Simulation summary

According to r2SCAN, Lu2BiO2 (I4/mmm, No. 139) has an E_form of -2.9 eV/atom.
According to r2SCAN, Zr2SnC MAX phase (P63/mmc) has an incompressibility of 137 GPa.
At the r2SCAN+rVV10 level, ZnNiTe3O8 (C2) shows an E_form of -1.3 eV/atom.
At the r2SCAN level, AgBS2 (I-42d, No. 122) shows an incompressibility of 99 GPa.
According to r2SCAN+U, Ti2VO4 (P-1) has an average volume per atom of 12 A^3/atom.
At the revTPSS level, WNi2 (Immm, No. 71) shows an average volume per atom of 12 A^3/atom.
According to an optimally tuned hybrid, CaSiP2 (P41212, No. 92) has a calculated VBM–CBM gap of 1.9 eV.
According to r2SCAN+rVV10, AgGaTeSe(20-1) surface (Cc, No. 9) has a surface energy per unit area of 0.4 J/m2.
At the r2SCAN+rVV10 level, tetraarsenic pentasulfide(011) surface (P21/m, No. 11) shows a surface energy per unit area of 0.2 J/m2.
At the r2SCAN+U level, K3MnV2O8(001) surface (C2/m, No. 12) (on: anion) shows an anion-site hydrogen adsorption energy ΔE_ads of -0.92 eV.
According to r2SCAN, Y2Zn2Te (P-6m2) has an average volume per atom of 24 A^3/atom.
At the r2SCAN, for its lowest face level, Hf2TiC3 (P-3m1, No. 164) shows a surface energy of 1.80 J/m2 and a workfunction ϕ of 4.26 eV.
According to HSE06, perovskite potassium magnesium fluoride (Pm-3m, No. 221) has a net spin moment of 0.0 μ_B/atom.
At the r2SCAN+rVV10 level, Zn4Se3S(331) surface (P-43m, No. 215) shows a surface energy per unit area of 0.8 J/m2.
At the HSE06 level, Zn2GaO2N (Cmc21, No. 36) shows a calculated Eg (direct) of 2.42 eV.
According to r2SCAN, Cu2MgGeTe4(102) surface (I-42m, No. 121) (remark: on (102), C next to Ge, H to Ge and Te) has a r²SCAN barrier height Eb for dissociative chemisorption of gaseous CH4 of 1.763 eV, a r²SCAN barrier height ΔE‡ for dissociating adsorbed CH4 of 1.85 eV and an ETS for CH4 dissociation in r2SCAN of 1.76 eV.